According to optB86b-vdW on r2SCAN geometries, ruthenium hopping between interstitial positions in hexagonal TaN (space group P-62m, No. 189) (remark: not checked against measurements; may not be converged with the cell's size) has a transition-state solution energy of Ru, highest saddle, vs. elemental bulk Ru of 9.85 eV. According to PBEsol on r2SCAN geometries, beryllium hopping between interstitial positions in hexagonal TiB2 (space group P6/mmm, No. 191) (remark: not checked against measurements; may not be converged with the cell's size) has a transition-state solution energy of Be, highest saddle, vs. elemental bulk Be of 6.45 eV. At the RPBE on r2SCAN geometries level, Zn migration by the interstitial mechanism in Nb (space group Im-3m) (remark: not checked against measurements) shows a transition-state solution energy of Zn, highest saddle, vs. elemental bulk Zn of 3.14 eV.